cubic ScMnPd2 in Fm-3m; r2SCAN; n(Sc 3d) per atom summed over filled states 1.8; occupied Sc 3d band centre relative to EF -2.75 eV; n(Mn 3d) per atom summed over filled states 5.4; occupied Mn 3d band centre relative to EF -3.50 eV; n(Pd 4d) per atom summed over filled states 9.3; occupied Pd 4d band centre relative to EF -3.59 eV